DFT results

crystal  symmetry  method  result
trigonal lithium metaborate (LiBO2)  No. 152  r²SCAN  E_compound − E_competing phases 132 meV/atom
rhombohedral Rb2NaAu3As2  No. 166  r²SCAN+rVV10  E_compound − E_competing phases 7 meV/atom
Tl2HgO2  C2/m  r²SCAN+rVV10  E_compound − E_competing phases 37 meV/atom
tetragonal Cs4TiTe4  No. 114  PBE  E_compound − E_competing phases -9 meV/atom
monoclinic manganese(III) orthophosphate (MnPO4)  No. 15  r²SCAN+U+rVV10  E_compound − E_competing phases -41 meV/atom
Li2YAgP2  P3m1  r²SCAN+rVV10  E_compound − E_competing phases 29 meV/atom
triclinic Cu5Ti2I13  No. 1  r²SCAN+rVV10  E_compound − E_competing phases 28 meV/atom
tetragonal Ca2Os2Al2B  No. 139  r²SCAN  E_compound − E_competing phases 3 meV/atom
orthorhombic BiRhSe2S  No. 62  r²SCAN+rVV10  E_compound − E_competing phases 25 meV/atom
CsTcCl6  R-3  r²SCAN+rVV10  E_compound − E_competing phases 37 meV/atom; total density of states (TDOS) at EF 0.42 per eV per atom
ScHf3N5  Cm  r²SCAN+rVV10  E_compound − E_competing phases 13 meV/atom; cohesive energy (E_coh) 7.40 eV per atom
trigonal FeNbI6  No. 162  r²SCAN+U+rVV10  E_compound − E_competing phases 36 meV/atom
monoclinic Co2Sc3F15  No. 6  r²SCAN+U  E_compound − E_competing phases 25 meV/atom
triclinic AgTaCl7  No. 2  r²SCAN+rVV10  E_compound − E_competing phases 31 meV/atom
monoclinic Mn(NH3)S  No. 11  r²SCAN+rVV10  E_compound − E_competing phases 2 meV/atom
TlCu2VO4  P-421c  r²SCAN  E_compound − E_competing phases 21 meV/atom